First-principles data

compound	space group	method	result
samarium cadmium germanide Sm2CdGe2	No. 127	r2SCAN meta-GGA	K0 77 GPa
LaErS3	P21/m	r2SCAN meta-GGA	formation energy from the elements -2.5 eV atom⁻¹